Computed values

Mg1 Mn1 Se2 (No. 123), at 5 GPa | PBEsol (remark: not the ground state) | unit cell dimension a 3.702 Å | length of lattice vector c 15.79 Å | crystal density 5.460 g/cm³ | mean nearest-neighbour distance 2.596 Å | shortest center-to-vertex distance in the Mn coordination polyhedron 2.567 Å | d_max from Mn to its first coordination shell 2.621 Å